{"compound": "4H-silicon carbide", "system": "manganese at an interstitial site, 4H polytype, charge +1, no free-carrier scattering, 1e20 defects/cm³, 300 K, relaxation-time approximation", "method": "PBEsol (partly with r2SCAN force constants) + T-matrix and Boltzmann transport", "remark": "the same calculation in r2SCAN missed its lab check on dopants that give free carriers; the defect's scattering is probably a little low", "phonon frequency at 50% cumulative lattice thermal conductivity [THz]": 3.2, "phonon mean free path at 50% cumulative thermal conductivity [nm]": 910}